orthorhombic Mg3V2O8 (Cmce), -1% biaxial strain in the (001) plane
functional: DFT-PBEsol
remark: without LO-TO splitting
maximum zone-center phonon frequency (no LO-TO splitting): 919 cm-1